First-principles data

Crystal, Space group, Case, Functional, Remark, Result
a free-standing (100) film of 6 cation layers cut from antipolar orthorhombic (Pbca) HfO2, -, "indexed on a 10.0 × 5.2 × 5.0 Å cell, with 2 NH3 taken up on each face per 26 Å² cell", PBEsol on r2SCAN+rVV10 geometries, not checked against measurements, "γ_surf (mean of both faces, relative to the crystal and free NH3 at 0 K) 0.37 J/m²; formation energy relative to monoclinic P21/c bulk and gas-phase NH₃ at 0 K 144.4 meV per cation"
gaseous ZrH(vinyl)3, -, name: hydridotrivinylzirconium, r2SCAN-D4//ωB97X-D3(BJ), not checked against measurements, vertical ionization energy 8.49 eV; IE_ad (rearranged cation structure) 5.66 eV; adiabatic EA (anion rearranges during geometry optimization) 0.60 eV; vertical detachment energy of the rearranged negative ion 0.95 eV
diamond cubic Si, Fd-3m, "Au on Si's site next to In on Si's site, charge 0, spin 1, about C3v symmetry", PBEsol on HSE06 geometries, the ground state is unsure, total net spin on gold atoms 0.25 electrons; total net spin on indium atoms 0.03 electrons; total net spin on silicon atoms 1.72 electrons
Ni₃Si (trinickel silicide), "Pm3̄m, cubic", substitutional Nb on the Ni site, optB86b-vdW on r2SCAN geometries, not checked against measurements, heat of solution of niobium (references: bulk Nb and bulk Ni) 1.12 eV
Si dangling bond back-bonded to three Si atoms near the Si₂N₂O/Si(001) interface, -, "1.0 Å into the Si from interface 2, total charge 0, reaction: Si• + H2O → Si-OH + H", r2SCAN+rVV10 + transition-state theory with a kT/h prefactor, "one path at one site in one model; the bonds that change differ from those named; the released atom ends up bonded, not free; not checked against measurements", base-10 logarithm of the reverse rate constant (s⁻¹) including zero-point energy at 125 °C -1.2; base-10 logarithm of the reverse rate constant (s⁻¹) including zero-point energy at 400 °C 4.8
wurtzite aluminum nitride, -, "substitutional Zr on the Al site complexed with substitutional O on the N site, charge -1, spin 1/2, about Cs symmetry, nucleus: Al with 3 N at 1.93 to 1.96 Å, 2.7 Å from the atom with the most spin", r2SCAN on HSE06 geometries, -, aluminum-27 nuclear quadrupole coupling eQV_zz/h -10.2 MHz; net spin within the atom's Voronoi cell 0.087 electrons
rutile stannic oxide, -, "substitutional Cu on the Sn site, charge 0, spin 3/2, about C2v symmetry, nucleus: O with 1 Cu at 2.01 Å and 2 Sn at 2.05 Å, 2.01 Å from the atom with the most spin, mean of 4 alike", HSE06, the ground state is unsure, oxygen-17 hyperfine interaction tensor eigenvalue closest to zero -11.0 MHz; principal component of A(¹⁷O) with the second-largest magnitude -13.5 MHz; principal component of A(¹⁷O) with the largest absolute value -37.1 MHz; core-polarization contribution to the ¹⁷O isotropic hyperfine coupling constant 7.67 MHz
β-Ga2O3, C2/m, "N on O's site next to a vacancy of Ga, on the Ga site with 4 O neighbours at a mean 1.84 Å and the O site with 3 Ga neighbours at a mean 1.87 Å, net spin 0 μB at charge -2 and 1 μB at charge -3", DD-r2SCAN, one charge is never the lowest (negative U); a lower electronic state was found; the pair isn't bound at some charges; one vibration describes it poorly; from an extrapolated curve; such values missed their lab check, "S_HR in charge state -3, from the geometry of charge state -2 130"
the aqueous oxidation of the In-P bond of In(OH)2(H2O)-PH2 (a cluster model of InP) by H2O2, -, "6 further explicit waters, etchant at 1 mol/L, multistep oxidation", ωB97M-V/SMD//B3LYP-D4, this method missed its lab check; includes the metal's uptake of water; the metal may hold too few waters, "reactant complex (RC) electronic energy relative to infinitely separated reactants -94.7 kJ mol⁻¹; E_elec rel. to isolated reactants (TS1, In-O formation, 2 × H transfer) -48.4 kJ mol⁻¹; E_el(intermediate) − E_el(separated reactants) with the bond intact and a new non-H2O ligand on the metal -78.7 kJ mol⁻¹; ΔE_elec of the product complex vs. separated reactants -411.4 kJ mol⁻¹"
bare MgO(100) slab, -, "etch step *MgCl + HCl(g) → *MgCl-Cl + H (on 1 O) (HCl splitting its H-Cl bond; once the site has reacted with 1 HCl), periodic slab with a lateral area of 1.41 nm²", rev-vdW-DF2//r2SCAN+rVV10, not checked against measurements; other bonds change too, product energy relative to the separated reactants -0.81 eV
"Hf₀.₅Zr₀.₅O₂:Ti (Pca2₁, Ti on 12.5% of cation sites)", -, "(111) film, +2% biaxial strain, Hf₁₄Zr₁₄Ti₄O₆₄ SQS cell, homogeneous polarization switching via the tetragonal phase", r²SCAN, not checked against measurements, barrier height for polarization switching 33.7 meV per formula unit; E_reversed − E_initial (dopants fixed in place) 12.5 meV per formula unit; switched charge density along c divided by two (P_s) 37.1 μC cm⁻²
the reaction AlF2* → AlF* + F* on Al-terminated NiAl(100), -, -, harmonic transition-state theory on rev-vdW-DF2, this method missed its lab check on barriers, "log10(k_1/s⁻¹), forward step, T = 200 °C 8.7; log10(k_1/s⁻¹), forward step, T = 300 °C 9.4; log10(k_1/s⁻¹), forward step, T = 400 °C 10.0; log10 of the reverse reaction rate per site in s⁻¹ at unit coverages and 300 °C 5.9"
SiO2 on Si3N4, -, Si atom (bonded to 3 N at 1.75 to 1.79 Å and 1 Si at 2.43 Å; 1.5 Å from the defect's centre; 0.5 Å into the amorphous Si3N4 from the interface) at an O vacancy (charge 0; 0.3 Å into the amorphous Si3N4 from the interface) in a stack, PBEsol ΔSCF on HSE06 geometries, atoms' shifts narrowly missed their lab check; one small model of the interface; the frozen core made Si's shifts 12% too large in test molecules, "Si 2p core-level shift with respect to the mean binding energy in the interior of a-Si₃N₄ without the defect 0.03 eV; initial-state component of the Si 2p binding-energy shift, referenced to the average peak position inside the pristine a-Si₃N₄ 0.16 eV; screening contribution to the Si 2p binding-energy shift with respect to the average inside the a-Si₃N₄ without the defect -0.13 eV"
α-aluminium oxide, -, "substitutional Y on the Al site complexed with substitutional C on the O site, charge +3, spin 1/2, about C1 symmetry, nucleus: O with 4 Al at 1.84 to 1.96 Å, 2.52 Å from the atom with the most spin", HSE06, -, oxygen-17 hyperfine interaction tensor eigenvalue closest to zero -8.82 MHz; principal component of A(¹⁷O) with the second-largest magnitude -9.01 MHz; principal component of A(¹⁷O) with the largest absolute value -27.3 MHz; core-polarization contribution to the ¹⁷O isotropic hyperfine coupling constant 4.58 MHz
reaction Al(acac)Cl2* → Al(acac)Cl* + Cl* on Al-terminated Ni2Al3(10-11), -, acac: acetylacetonate, harmonic transition-state theory on optB88-vdW//rev-vdW-DF2, the same calculation in rev-vdW-DF2 missed its lab check on barriers, "log10(k_1/s⁻¹), forward step, T = 200 °C 11.6; log10(k_1/s⁻¹), forward step, T = 300 °C 11.8; log10(k_1/s⁻¹), forward step, T = 400 °C 11.9; log10 of the reverse reaction rate per site in s⁻¹ at unit coverages and 300 °C 8.9; reactive sticking coefficient at 300 °C (log10) 0.0"
amorphous In-Ga oxide (In:Ga = 1:2), -, "In atom (bonded to 5 O; 2.19 Å from the defect) at an O vacancy holding one H (charge -1; as H on metal; the missing O was bonded to 3 In and 1 Ga; nearest metals Ga at 1.8 Å, In at 2.2 Å, In at 2.4 Å, In at 2.7 Å and Ga at 2.8 Å)", r²SCAN, "such values missed their lab check, which had only other elements; a learned potential made the glass; metals trap two of the electrons, and in HSE06 such forms are almost never as stable as charge +1; includes a lasting rearrangement of the glass", ¹¹⁵In quadrupolar coupling constant C_Q 58 MHz; asymmetry parameter η of the electric field gradient tensor 0.77
Ge(111) whose top-layer Ge atoms each carry one H, -, "etch step (*Ge)SiF3 + F(g) → *Ge• + SiF4(g) (F• breaking the last Si-Ge back bond, from the Si side), lateral cell area of 1.25 nm²", HSE06-D3(BJ)//r2SCAN+rVV10, this method missed its lab check on barriers; its electronic state is in doubt; no saddle was found; semilocal DFT tends to lower or remove radicals' barriers, "overall activation energy with desorption included, taken as the largest climb from any state to a later one 0.24 eV"
one He atom on free-standing monolayer 1H-WS2 with a vacancy of one W and three of its S neighbours (cut from the upper face), -, "physisorbed on the top face, at its minimum", r2SCAN+rVV10, "the defect has reconstructed, with an atom moved to another site", perpendicular height above the median plane of the sheet 3.71 angstrom; radial distance from the surface normal through the defect centre 0.80 angstrom; Bader effective charge of He -0.01 e; closest He···S contact distance between guest and sheet 3.54 angstrom; largest sheet-atom displacement 0.01 angstrom; total magnetization 0.00 Bohr magnetons
HfZrO₄ (HZO), "Pc, monoclinic", "substitutional W on the Hf site complexed with substitutional F on the O site, polar orthorhombic phase, Hf and Zr in alternate (001) planes, charge +1, spin 1, on the O site with 2 Hf and 1 Zr at a mean 2.11 Å, about C1 symmetry, nucleus: Zr with 7 O at 2.03 to 2.29 Å, 3.38 Å from the atom with the most spin", r2SCAN on HSE06 geometries, hardly checked against measurements for such a metal; the isotropic part lacks core polarization; in a test radical the isotropic part was over 25% off the all-electron value, ⁹¹Zr dipolar hyperfine term T (A∥ = a_iso + 2T) -0.36 MHz
amorphous In-Ga oxide (In:Ga = 1:1), -, "In atom (neighbours O at 2.04, 2.12, 2.22 and 2.24 Å; H at 1.81 Å; nearest metal In at 3.24 Å; 1.81 Å from the defect) at interstitial H (charge -1; as H on metal; nearest metals In at 1.8 Å, In at 2.2 Å, In at 2.5 Å, Ga at 3.0 Å and Ga at 3.2 Å)", r²SCAN, "such values missed their lab check, which had only other elements; a learned potential made the glass; usually not the lowest form at this charge", ¹¹⁵In quadrupolar coupling constant C_Q -240 MHz; asymmetry parameter η of the electric field gradient tensor 0.41
α-cristobalite SiO₂(101) with a single-silanol density of 4.9 nm⁻², -, "band of the Si-O stretch of OH bonded to Si (mixed with the bend of OH bonded to Si; motion of the slab's own bonds; 5 modes per cell) at the reacting site before the step O-SiMe3* + Sn(NMe2)4 → O-Sn(NMe2)3* + SiMe3(NMe2) (earlier: SiMe3(NMe2) binds at O-H and loses NMe2 as HNMe2), lateral cell size 1.6 nm²", rev-vdW-DF2, -, average bond length for the stretching mode 1.644 angstrom
hydroxylated m-ZrO₂(1̄11) slab with 4.5 bridge-bonded OH per nm² of surface, -, "surface O atom (bonded to Zr, and to Si of the adsorbate; 0.4 Å above the adsorbate-free surface's top heavy atom) beside the adsorbed product of the step O-H* + SiH2Cl2 → O-SiH2Cl* + HCl, 0.75 nm⁻² coverage", PBEsol ΔSCF on r2SCAN+rVV10 geometries, "its lab check passed, but had no case like this; the product may have lower forms", binding energy E_b of the oxygen 1s level with respect to the vacuum level of the surface without adsorbates (calibrated to one measured line) 534.93 eV; E_B(O 1s) − E_B(substrate O 1s) 0.10 eV
gaseous InMe2Et, -, name: ethyldimethylindium, binary-encounter-Bethe (BEB) theory on G0W0 levels//ωB97X-D3(BJ), not checked against measurements, Maxwellian electron-impact ionization rate coefficient at T_e = 2 eV 5.7e-16 m³/s; Maxwellian electron-impact ionization rate coefficient at T_e = 3 eV 4.2e-15 m³/s; Maxwellian electron-impact ionization rate coefficient at T_e = 5 eV 2.6e-14 m³/s; Maxwellian electron-impact ionization rate coefficient at T_e = 10 eV 1.3e-13 m³/s
amorphous Si3N4 with 4.3 NH2 and 4.3 NH per nm², -, "etch step (*N)3Si(OH) + H2O(g) + H2O(g) → (*N)2Si(OH)2 + *NH + H2O(g) (H2O breaking the Si-N back bond, with a second H2O as the proton's relay), at the Si that starts bonded to O at 1.65, N at 1.74, N at 1.75 and N at 1.77 Å, whose 1.75 Å bond breaks, 1.16 nm² cell", transition-state theory on RPBE//r2SCAN+rVV10, "r2SCAN+rVV10 missed its lab check on barriers; a lower path may exist; its edge-sharing tetrahedra may be unusually reactive; one patch of a glass that a learned potential made; one site of one small amorphous model; the surface is metastable, as it has a lower form", "log10 k (k in s⁻¹, reaction from the adsorbed state, 25 °C) -38.8; log10 k (k in s⁻¹, reaction from the adsorbed state, 250 °C) -17.7"